Computed values

* LiZnInN2 (space group P-4m2, tetragonal): r²SCAN+rVV10 cell volume per atom 12 Å³/atom